DFT results

HSE06 run on KCu₃Se₂ (space group C2/m), neutral K self-interstitial (Kᵢ), 36 atoms per supercell finished: calculated largest spacing between adjacent energy levels near the Fermi level = 1.000 eV, calculated energy gap between occupied and unoccupied states = 0.000 eV
DD-RSH-CAM run on Ca₂NH (space group R3̄m), neutral vacant Ca site (VCa), 28 atoms per supercell (remark: doubtful) finished: calculated largest spacing between adjacent energy levels near the Fermi level = 1.697 eV
HSE06 run on NaLaTi2O6 (space group Pmn21) finished: calculated largest spacing between adjacent energy levels near the Fermi level = 3.668 eV, calculated energy gap between occupied and unoccupied states = 3.668 eV
GW (G0W0@r2SCAN) run on YSc₂InN₄ (space group P2/m), neutral In-on-Y antisite defect (InY), 32 atoms per supercell finished: calculated largest spacing between adjacent energy levels near the Fermi level = 1.863 eV, calculated energy gap between occupied and unoccupied states = 1.863 eV
DD-RSH-CAM run on ordered YSc₂.₅In₀.₅N₄ (space group C2/m) finished: calculated largest spacing between adjacent energy levels near the Fermi level = 1.530 eV, calculated energy gap between occupied and unoccupied states = 1.530 eV
HSE06 run on Ag₄TeO₄S (space group P2₁3), Pb atom occupying an Ag lattice site (PbAg) (3-fold site), sublattice concentration 1/16 finished: calculated largest spacing between adjacent energy levels near the Fermi level = 1.557 eV, calculated energy gap between occupied and unoccupied states = 0.000 eV
PBEsol run on ThPbI₆ (space group P3̄1c), Te atom occupying an I lattice site (TeI), sublattice concentration 1/24 finished: calculated largest spacing between adjacent energy levels near the Fermi level = 1.331 eV, calculated energy gap between occupied and unoccupied states = 0.421 eV
HSE06 run on Ir₂S₃ (space group Pbcn), Co atom occupying an Ir lattice site (CoIr), sublattice concentration 1/16 finished: calculated largest spacing between adjacent energy levels near the Fermi level = 1.420 eV, calculated energy gap between occupied and unoccupied states = 1.420 eV